Simulation summary

According to r²SCAN, MnNbAs2 (P-3m1) has a magnetization M of 0.74 μB per atom.
According to HSEsol, iron monoselenide (FeSe) (Fm-3m) (remark: not the ground state) has a magnetization M of 2.00 μB per atom.
At the PBE+U level, Ag2EuO2 (I41/amd) shows a magnetization M of 1.40 μB per atom.
At the GGA-PBEsol level, Se4SnV (P-3m1) shows a magnetization M of 0.18 μB per atom.